Computed values

[LAK on r²SCAN geometries] InGaZnO₄ (amorphous), In atom (bonded to 5 O; 3.88 Å from the defect) at an O vacancy holding one H (charge +1; as H on metal; the missing O was bonded to 2 In and 1 Zn; nearest metals In at 2.0 Å, In at 2.2 Å, Zn at 2.6 Å, Ga at 3.4 Å and Ga at 3.6 Å) (remark: such values missed their lab check, which had only other elements; a learned potential made the glass; includes a lasting rearrangement of the glass): C_Q(¹¹⁵In) = 194 MHz